DFT results

| Crystal | Symmetry | Case | Functional | Remark | Highest phonon wavenumber at q = 0 (without LO–TO splitting) [1/cm] |
|---|---|---|---|---|---|
| Pd1 Sc1 Sn1 | F-43m | using the ThPdSn cell parameters | GGA-PBEsol | without LO-TO splitting | 142 |
| Ag3In5 | Amm2 | - | PET-OMat-S (machine-learned potential) | without LO-TO splitting | 156 |
| Al1 Cu1 O6 Ti2 | R3 | - | r2SCAN+D3(BJ)-ATM | without LO-TO splitting | 733 |
| Ag3PO4 | P-43n | - | GGA-PBEsol | without LO-TO splitting | 943 |